First-principles data

ωB97X-D3(BJ) run on homogeneous gas reaction in which RuCl4 and Si2H6 swap ligands to yield RuHCl3 and SiH3SiH2Cl finished: Si–H interatomic distance for the bond undergoing reaction in the second reactant = 1.49 angstrom, Mayer bond order of the second reactant's reacting silicon–hydrogen bond = 0.95, Hirshfeld stockholder charge on the Si atom where the second reactant reacts = 0.2 e
ωB97X-D3(BJ) run on activated complex through which SiH2I2 and SnCl4 exchange ligands in the gas phase to form SiHClI2 and SnHCl3, on the S = 0 spin surface finished: d(Si–H) of the breaking bond = 1.63 angstrom, bond order (Mayer) of the Si–H bond undergoing cleavage = 0.49, d(Sn–Cl) of the breaking bond = 2.47 angstrom, bond order (Mayer) of the Sn–Cl bond undergoing cleavage = 0.59, length of the forming Si–Cl bond = 2.33 angstrom, Mayer bond order (MBO) of the Si–Cl bond being formed = 0.66